First-principles data

According to SevenNet-l3i5 (machine-learned potential), Mo2Ru3Ni (P-6m2) has a compression modulus of 225 GPa.

According to r2SCAN, MgZn2O3 (P3m1) (biaxially strained by +3% in the (0001) plane) has an out-of-plane strain ε⊥ for the (0001) orientation of -2.276 %.

At the LDA level, Si2CGe (P3m1) (biaxially strained by +1.6% in the (0001) plane) shows an atomic volume of 15 Å^3/atom.

At the rev-vdW-DF2 level, In2Al2PAs3 (P-4m2) (+2% biaxial strain in the (110) plane, other dimensions held) shows a frequency of the lowest Γ-point optical mode (negative values denote imaginary frequencies) of 58.19 cm^-1.